trigonal La₂Tl₂SSe₃ (space group P3m1), in the Y₂Tl₂SSe₃ lattice / DFT-PBEsol / lowest optical-branch frequency at the BZ center (negative for an imaginary mode): 41.28 cm^-1 / orientationally averaged electronic relative permittivity εr,∞: 9.136 / n_avg (long-wavelength limit, mean over directions): 3.023 / birefringence (ne − no): 0.178
hexagonal Y₂In (space group P6₃/mmc) / hybrid DFT (HSE06) / lowest optical-branch frequency at the BZ center (negative for an imaginary mode): 66.55 cm^-1
Nb2Ni4Al3Ge3 (space group I4/mmm) / DFT-PBEsol / lowest optical-branch frequency at the BZ center (negative for an imaginary mode): 87.35 cm^-1
hexagonal W₂GaC (space group P6₃/mmc) / DFT (r2SCAN) / lowest optical-branch frequency at the BZ center (negative for an imaginary mode): 59.89 cm^-1
monoclinic AgAl₂Se₃I (space group Cm) / MACE-MPA-0 (machine-learned potential) / lowest optical-branch frequency at the BZ center (negative for an imaginary mode): 30.29 cm^-1
open-framework silicon (Si24), uniaxial strain ∥ [010]: -0.8% / DFT-PBEsol / lowest optical-branch frequency at the BZ center (negative for an imaginary mode): 54.05 cm^-1
cubic LiZrCu₄ (space group F4̄3m), +4.5% shear deformation between [110] and [001] / DFT (r2SCAN) / lowest optical-branch frequency at the BZ center (negative for an imaginary mode): 112.6 cm^-1
CaGeO (space group P4/nmm) / DFT-PBEsol / lowest optical-branch frequency at the BZ center (negative for an imaginary mode): -101.5 cm^-1